r2SCAN gives Ag3Cd2Al3O8 (P-4) a formation enthalpy of -1.85 eV per atom.